First-principles data

When La3Rh4Ga4 [#217] is calculated with r2SCAN, the interband imaginary permittivity ε″ at 0.5 eV is 73, the interband imaginary permittivity ε″ at 0.75 eV is 34, the interband imaginary permittivity ε″ at 1 eV is 27, the interband imaginary permittivity ε″ at 1.25 eV is 19, the interband imaginary permittivity ε″ at 1.5 eV is 21 and the interband imaginary permittivity ε″ at 2 eV is 15.
When Y6Rh2Sn [#71] is calculated with r2SCAN, the interband imaginary permittivity ε″ at 3 eV is 12 and the interband imaginary permittivity ε″ at 5 eV is 6.5.
When Sr2CuGeSi2 [Fmmm] is calculated with r2SCAN, the interband imaginary permittivity ε″ at 0.5 eV is 13, the interband imaginary permittivity ε″ at 0.75 eV is 14, the interband imaginary permittivity ε″ at 1 eV is 17, the interband imaginary permittivity ε″ at 1.25 eV is 8.5, the interband imaginary permittivity ε″ at 1.5 eV is 9.6 and the interband imaginary permittivity ε″ at 2 eV is 14.
When Hf2GaSb3 [P-4m2] is calculated with r2SCAN, the interband imaginary permittivity ε″ at 3 eV is 19 and the interband imaginary permittivity ε″ at 5 eV is 16.